At the HSE06 hybrid DFT level, an O vacancy in a stack of amorphous HfO2 between W(110) electrodes with 6.2 more O per nm² (7.9 Å from the electrode's outer plane at interface 1, in the amorphous HfO2, at a site bonded to 3 Hf, 8.8×10¹³ per cm²) (remark: one site in one model; only metastable here; not checked against measurements) shows a defect formation energy for electrons exchanged with the electrode Fermi level, with respect to O<sub>2</sub> molecules of 5.87 eV, a ΔE(O at this site → O interstitial inside the metal electrode), negative if downhill of 6.45 eV and an O transfer energy from this site to the nearer interface (negative = favourable) of 2.13 eV.
According to HSE06 hybrid DFT, C_i defect in an MIM stack, Ru(0001)/a-HfO<sub>2</sub>/Ru(0001) (1.0 Å from the electrode's outer plane at interface 1, 10.5×10¹³ per cm²) (remark: one site in one model; its own relaxation would lower it; run without spin; not checked against measurements) has a formation energy at the electrode's Fermi level (against graphite) of 0.01 eV.
According to LAK, interstitial H in a TaC(001)/m-HfO<sub>2</sub>(001)/TaC(001) stack (9.1 Å from the electrode's outer plane at interface 1, in the monoclinic HfO2, 7.5×10¹³ per cm²) (remark: one site in one model; only one void was searched; not checked against measurements) has a defect formation energy for electrons exchanged with the electrode Fermi level, with respect to H<sub>2</sub> molecules of 0.60 eV.
According to r2SCAN meta-GGA, C on the O site of o-Hf<sub>0.5</sub>Zr<sub>0.5</sub>O<sub>2</sub> sandwiched between TiN(111) electrodes having 5.6 more O per nm² (1.4 Å from the electrode's outer plane at interface 1, at a site bonded to 2 Hf + 3 Ti, 6.3×10¹³ per cm²) (remark: one site in one model; not checked against measurements) has a ΔE<sub>form</sub> (Fermi level of the electrode, bulk graphite and O<sub>2</sub> molecule references) of 3.55 eV.
According to GGA-PBEsol, interstitial O in a Ti<sub>3</sub>AlC(001)/a-HfO<sub>2</sub>/Ti<sub>3</sub>AlC(001) stack (4.0 Å inside the electrode from interface 1, 7.2×10¹³ per cm²) (remark: one site in one model; not checked against measurements) has a defect formation energy for electrons exchanged with the electrode Fermi level, with respect to O<sub>2</sub> molecules of -4.35 eV.
According to r2SCAN meta-GGA, interstitial H in a TiN(001)/a-HfO<sub>2</sub>/TiN(001) stack (3.2 Å inside the electrode from interface 1, 8.6×10¹³ per cm²) (remark: one site in one model; not checked against measurements) has a defect formation energy for electrons exchanged with the electrode Fermi level, with respect to H<sub>2</sub> molecules of 2.34 eV.
According to GGA-PBEsol, interstitial N in a stack of amorphous Al<sub>2</sub>O<sub>3</sub> between Mo(110) electrodes with 6.2 more O per nm² (1.3 Å from the electrode's outer plane at interface 1, 8.9×10¹³ per cm²) (remark: one site in one model; the defect moves or rebonds away from this site; not checked against measurements) has a defect formation energy for electrons exchanged with the electrode Fermi level, with respect to N<sub>2</sub> molecules of -2.50 eV.
According to LAK, La on Zr's site in a stack of monoclinic ZrO2(010) between TiN(001) electrodes with 5.5 more O per nm² (8.5 Å from the electrode's outer plane at interface 1, in the monoclinic ZrO2, at a site bonded to 7 O, 9.2×10¹³ per cm²) (remark: one site in one model; not checked against measurements) has an E<sub>form</sub> at the electrode E<sub>F</sub> vs. dhcp La and hcp Zr of 1.65 eV.
According to r2SCAN meta-GGA, an O vacancy in a stack of amorphous SiO2 between Mo(110) electrodes with 1.8 more O per nm² (1.7 Å from the electrode's outer plane at interface 1, at a site bonded to 2 Mo + 1 Si, 8.9×10¹³ per cm²) (remark: one site in one model; only metastable here; includes a wider rearrangement of the stack; not checked against measurements) has a defect formation energy for electrons exchanged with the electrode Fermi level, with respect to O<sub>2</sub> molecules of 4.49 eV, a ΔE(O at this site → O interstitial inside the metal electrode), negative if downhill of 3.52 eV and an O transfer energy from this site to the nearer interface (negative = favourable) of 0.36 eV.
At the LAK level, the C_O substitution in the Ru(0001)/amorphous SiO<sub>2</sub>/Ru(0001) sandwich containing 1.1 extra O per nm² (1.1 Å from the electrode's outer plane at interface 1, at a site bonded to 1 Ru + 1 Si, 10.5×10¹³ per cm²) (remark: one site in one model; the defect moves or rebonds away from this site; not checked against measurements) shows a ΔE<sub>form</sub> (Fermi level of the electrode, bulk graphite and O<sub>2</sub> molecule references) of 3.55 eV.
According to LAK, V_O in the m-HfO<sub>2</sub>(010)/Mo(110) stack (two Mo(110) electrodes, O excess of 5.6 nm⁻²) (4.7 Å from the electrode's outer plane at interface 2, in the monoclinic HfO2, at a site bonded to 3 Hf, 9.4×10¹³ per cm²) (remark: one site in one model; not checked against measurements) has a defect formation energy for electrons exchanged with the electrode Fermi level, with respect to O<sub>2</sub> molecules of 6.63 eV, a ΔE(O at this site → O interstitial inside the metal electrode), negative if downhill of 5.96 eV and an O transfer energy from this site to the nearer interface (negative = favourable) of 2.83 eV.
At the HSE06 hybrid DFT level, interstitial H in a heterostructure of monoclinic HfO<sub>2</sub>(010) between Pt(111) electrodes (8.8 Å from the electrode's outer plane at interface 2, in the monoclinic HfO2, 9.4×10¹³ per cm²) (remark: one site in one model; run without spin; only one void was searched; not checked against measurements) shows a defect formation energy for electrons exchanged with the electrode Fermi level, with respect to H<sub>2</sub> molecules of 0.54 eV.